DFT results

In6PAs5 (Cm) by GFN1-xTB (tight binding) -> transverse speed of sound in a polycrystal 1.566 km/s, elastic Debye temperature 173.9 K
HT-TiPtGe (Pnma), (001) surface, 7.5 Å film by DFT-PBEsol -> density of states within about 0.2 eV of the Fermi level 0.956 states/eV per atom
HP2-SiS2 (P21/c), Ni atom occupying a Si lattice site (Ni_Si) (site 3 of 3), substituted fraction x = 1/12 by r2SCANh (remark: doubtful) -> computed widest gap near the Fermi level 1.812 eV
Zn7Ag2 (P-31m), Cd atom occupying an Ag lattice site (Cd_Ag), substituted fraction x = 1/6 by WC -> density of states within about 0.4 eV of the Fermi level 0.322 states/eV per atom
Rh3Ir2 (P21/m), (010) slab, 5.7-Å-thick slab by DFT (r2SCAN) -> mean distance to the nearest neighbour 2.622 Å, distance between the film's outermost nuclei 3.702 Å, shortest distance between two atoms 2.609 Å
VTi3O8 (Immm) by DFT (r2SCAN) -> largest spin moment on one atom 0.853 μB
Pt3S2Te3Se, two-dimensional crystal by AM05 (remark: doubtful: it includes the strain energy of another functional's geometry) -> energy of mixing from Pt3S2Se4 and Pt3S2Te4 as such sheets 7.158 meV/atom
AlCo6Ti (P4/mmm) by DFT (r2SCAN) (remark: doubtful) -> density of states within about 0.4 eV of the Fermi level 0.713 states/eV per atom, spin polarisation near the Fermi level -64.17 %, largest spin moment on one atom 1.541 μB
GaPt6Ti (P4/mmm), neutral N interstitial defect (N_i), simulation box of 32 atoms by HLE17 -> density of states within about 0.4 eV of the Fermi level 0.497 states/eV per atom
ZnNb4Ti4 (I4/mmm), neutral Nb-on-Ti antisite (Nb_Ti), simulation box of 27 atoms by DFT (r2SCAN) -> density of states within about 0.4 eV of the Fermi level 1.175 states/eV per atom
ordered Sn0.2Si0.8 (Cm), neutral Si-on-Sn antisite (Si_Sn), supercell size: 30 atoms, chemical potential limit: Sn-rich by DFT-PBEsol -> formation energy -0.41 eV
Sc5GeTe4 (I4/m), (100) slab, 18.2-Å-thick slab by HSE03 -> work function 3.12 eV
AlGa2AsSb2 (Pm), Si atom occupying a Ga lattice site (Si_Ga) (site 3 of 4), substituted fraction x = 1/8 by optB88-vdW (remark: doubtful: it includes the strain energy of another functional's geometry) -> substitution energy 1.15 eV
ordered Cs1.5Rb0.5NaAs (P3m1) by WC -> mean electron effective mass 0.13 electron masses
Pd3Ag (P63/mmc), (0001) surface, 9.1 Å film by vdW-DF-cx -> work function 5.19 eV
Al3PAsSb (P3m1), Si atom occupying an As lattice site (Si_As) (site 1 of 2), substituted fraction x = 1/8 by DFT (LDA) (remark: doubtful: it includes the strain energy of another functional's geometry) -> substitution energy 1.61 eV
Zn2SnSe3S (Cm) by DFT-PBEsol -> mean electron effective mass 0.12 electron masses
BiIn2LiSeS (Imm2) by DFT (r2SCAN) -> elastic Debye temperature 186.1 K
LaP2 (Cc) by DD-PBE0 -> computed widest gap near the Fermi level 0.837 eV, computed gap between filled and empty levels 0.837 eV
MnTa, film, in (110) orientation,, approx. thickness 13 Å, Fe instead of the outermost Mn by HSE12 -> computed band gap 0.00 eV
MnMgRb2F6 (P4/mmm) by SevenNet-0+D3(BJ) (machine-learned potential) (remark: not the ground state) -> volume 14.7 Å³ per atom
Ru3P2 (P-3m1), neutral P vacancy (V_P), supercell size: 30 atoms, chemical potential limit: P-rich by PET-OMAD-S (machine-learned potential) -> formation energy 4.04 eV
AgNiMg2 (Fm-3m) by DFT-PBEsol -> bulk modulus 84 GPa
ZnHf2C (P63/mmc), P atom occupying a C lattice site (P_C), substituted fraction x = 1/8 by hybrid DFT (HSE06) (remark: doubtful: it includes the strain energy of another functional's geometry) -> substitution energy 0.56 eV
2H delafossite AlCuO2, Ag atom occupying a Cu lattice site (Ag_Cu), substituted fraction x = 1/8 by MACE-MPA-0 (machine-learned potential) -> substitution energy 0.72 eV
ordered Ta0.5Nb0.5Ru3 (P4/mmm) by DFT-PBEsol -> computed band gap 0.00 eV
Ga4N3As (Pm), neutral Ga vacancy (V_Ga) (site 7 of 8), 32-atom simulation cell, with respect to the elemental phases by PET-OMat-S (machine-learned potential) -> formation energy 1.28 eV
Pb3Li8 (C2/m), (110) slab, 8.1-Å-thick slab by DFT (r2SCAN) -> computed band gap 0.00 eV
Ni2NpGe2 (I4/mmm), (100) slab, 8.0-Å-thick slab by PBEsol+SOC (remark: not the ground state) -> surface energy 1.34 J/m²
Mo4W3Nb4, film, in (110) orientation,, thickness ≈ 9 Å, indices referred to the ordered cell, Ta substituted for the outermost W by DFT-PBEsol -> density of states within about 0.2 eV of the Fermi level 0.795 states/eV per atom
Au2NiLa2 (C2/m), (010) slab, 4.0-Å-thick slab by DFT-PBEsol -> work function 2.57 eV
ScFeGe (P4/nmm), Co substituting for Fe, 1 in 8 by HSE12 -> density of states within about 0.4 eV of the Fermi level 0.249 states/eV per atom, spin polarisation near the Fermi level -43.57 %, net spin moment of the cell 21.31 μB, largest spin moment on one atom 3.103 μB